DFT results

| compound | space group | theory | remark | formation energy [eV per atom] | experimental value |
|---|---|---|---|---|---|
| Pd2Se3 | Cmcm | r²SCAN | doubtful: it includes the strain energy of another functional's geometry | -0.34 | - |
| cubic WC | - | PET-MAD-S 1.6 (machine-learned potential) | - | 0.27 | WC (hexagonal, P-6m2): formation enthalpy -9.1 kcal/mol |
| tetragonal CrPt2Al | P4/mmm | AM05 | doubtful: it includes the strain energy of another functional's geometry | -0.53 | - |
| tetragonal Li3SbSe4 | I4/mmm | WC | - | -0.72 | - |
| tetragonal Na2MgGeS4 | I-42m | BLYP+D3 | - | -1.29 | - |
| monoclinic ordered In0.5Ga0.5Cl3 | C2 | DFT-LDA | - | -1.31 | - |
| Hf3Ge2SiN8 | R3m | GGA-PBEsol | - | -0.95 | - |
| tetragonal Ba2AuAg3Pb4 | P-4m2 | PET-OMAD-S (machine-learned potential) | - | -0.30 | - |
| monoclinic Rb2Na2Au2SbP | Pm | GGA-PBEsol | - | -0.42 | - |
| tetragonal InAlPSb | P-4m2 | DFT-LDA | doubtful: it includes the strain energy of another functional's geometry | -0.18 | - |
| hexagonal HfTiGe | P-62m | r²SCAN | - | -0.76 | - |
| tetragonal CaFeRhP2 | I-4m2 | MACE-MPA-0 (machine-learned potential) | - | -0.89 | - |
| Hf3Ru4Ge4 | Immm | GGA-PBEsol | - | -0.57 | - |
| TaFeNi2 | P4/mmm | BLYP | - | -0.22 | - |
| monoclinic Co5Pd2 | C2/m | r²SCAN | doubtful: it includes the strain energy of another functional's geometry | 0.05 | - |
| orthorhombic TiWCu2Rh2 | Imm2 | GGA-PBEsol | - | -0.02 | - |